Calculated properties

orthorhombic beryllium carbonate (BeCO3) (space group P2_12_12_1) | r2SCAN | net magnetic moment: 0.00 μB per atom
KNpO4 (space group I4mm) | r2SCAN | net magnetic moment: 0.00 μB per atom
triclinic BaBeSi2Te6 (space group P1) | PBEsol | net magnetic moment: 0.00 μB per atom
TlCuO2 (space group R-3m) | r2SCAN | net magnetic moment: 0.00 μB per atom